Simulation summary

| Compound | Space group | Functional | Remark | Result |
|---|---|---|---|---|
| EuB6 | Pm-3m | DFT (PBE) | - | modulus of rigidity (G) 105.5 GPa; modulus of elasticity 257 GPa |
| CrNi3B4 | Pm | DFT (r2SCAN) | - | incompressibility 278 GPa |
| BaAg2Te2 | I4/mmm | HSEsol | - | calculated Eg (direct) 1.28 eV; density 7.16 g/cm3; signed distance to the hull of all other phases (positive above) 32 meV atom⁻¹ |
| RbNiAuF6 | I-4 | r2SCAN+U | - | volume 16.5 Å³ per atom |
| LiInSe2 (lithium indium diselenide) | Pna2_1 | DFT (r2SCAN) | - | volume 26.4 Å³ per atom |
| TaBO4 (tantalum borate) | I-4 | DFT (r2SCAN) | - | formation enthalpy -2.73 eV/atom |
| CuSi2O5 | Cmc2_1 | r2SCAN+rVV10 | the magnetic order is undecided | net magnetization 0.12 Bohr magnetons per atom |
| Gd2BeO4 | Pna2_1 | DFT (r2SCAN) | - | net magnetization 0.00 Bohr magnetons per atom |
| LiMgVF7 | C2221 | PBE+U | the magnetic order is undecided | max. atomic moment 0.77 μB; volume magnetization μ0M 0.10 T; energetic preference for ferromagnetism over the lowest-lying alternative ordering 0.0 meV per magnetic atom |
| SrNiH2O | P4/mmm | DFT (r2SCAN) | - | formation enthalpy -1.17 eV/atom |
| CoFeVO5 | C2/m | r2SCAN+U | - | formation enthalpy -1.89 eV/atom |
| KCdP | P-6m2 | an optimally tuned hybrid (PBE-based) | - | tuned short-range Fock exchange fraction α 21.3 %; mean-square spread of the Wannier orbital chosen for optimal tuning 3.63 Å² |